Simulation summary

At the harmonic transition-state theory on rev-vdW-DF2 level, the dissociation of adsorbed CH2CC into adsorbed CHCC and H on Ru(10-11) (remark: this method missed its lab check on barriers) shows a log10(kf/s⁻¹) at 200 °C of 9.4, a log10(kf/s⁻¹) at 300 °C of 10.1, a log10(kf/s⁻¹) at 400 °C of 10.6 and a lg(k_rev/s⁻¹) at 300 °C, site-normalised, unit coverages of 6.6.